Simulation summary

r2SCAN+rVV10 run on TaFeSe3 in No. 11 finished: net magnetization = 0.00 μB/atom
r2SCAN, harmonic run on TiGa4O8 in No. 12 finished: lowest zone-center optical phonon frequency from r2SCAN (imaginary modes shown as negative) = 68 cm⁻¹, frequency of the top phonon branch at Γ at the r2SCAN level, ignoring LO-TO splitting = 805 cm⁻¹, r2SCAN minimum phonon frequency ω_min over cell-doubling modes (< 0 if imaginary) = 57 cm⁻¹, largest imaginary phonon frequency (r2SCAN, given as negative, 0 if none) = 0 cm⁻¹, phonon cutoff frequency from r2SCAN = 813 cm⁻¹, ⟨ωph⟩ (r2SCAN) = 393 cm⁻¹
Boltzmann equation in r2SCAN run on TaMg2N3 in No. 36 finished: off-diagonal fraction κOD/κL at room temperature (BTE, r2SCAN) = 0.45 %, κph anisotropy ratio (max/min, 300 K, r2SCAN-BTE) = 1.20, lattice contribution to the thermal conductivity along the least conducting axis at room temperature, calculated by solving the BTE with the r²SCAN functional = 31.37 W m-1 K-1, average phonon linewidth-to-frequency ratio at room temperature from the Boltzmann transport equation with r2SCAN = 0.59 %, avg. lattice thermal conductivity (LTC) at room temperature with the r2SCAN meta-GGA = 33.75 W m-1 K-1
r2SCAN meta-GGA run on double perovskite barium holmium niobate finished: theoretical density = 6.94 g cm⁻³, ΔE vs. competing phases = -72 meV atom⁻¹
r2SCAN meta-GGA run on InHf3N in No. 63, (010)-oriented surface finished: work function Φ = 4.81 eV
BSE on r2SCAN run on TlNa2Cl3 in No. 26 finished: linear dichroism in Cl K-edge XAS = 0.11 Mb, E_CBM − E_peak for the first Cl K-edge XANES peak (BSE) = -2.3 eV
r2SCAN+U run on FeAcO3 in No. 221, (221)-oriented surface finished: surface energy = 1.54 J/m^2
r2SCAN+rVV10 run on ordered AlTe0.75S0.25 in No. 186 finished: mean atomic volume = 28.8 Å³/atom